Simulation summary

Within r2SCAN, InZnZr₂ (#123) is found to have a basal-plane ρ_e-ph at 300 K of 44.14 micro-ohm cm, a phonon contribution to the c-axis resistivity at 300 K of 134.3 micro-ohm cm, an electron-phonon mass enhancement parameter λ of 1.269 and an electron mean free path (EMFP) at 300 K of 3.457 nm. Within r2SCAN, Ge₂HfNi₂Pd (#99) (+3% biaxial strain in the (001) plane, other dimensions held) (remark: doubtful) is found to have a basal-plane ρ_e-ph at 300 K of 87.69 micro-ohm cm, a phonon contribution to the c-axis resistivity at 300 K of 163.5 micro-ohm cm, an electron-phonon mass enhancement parameter λ of 1.216 and an electron mean free path (EMFP) at 300 K of 1.330 nm.